Simulation summary

compound	space group	method	theoretical energy band gap [eV]
Tl2Ba2Te3	I2_13	r2SCAN+rVV10	1.61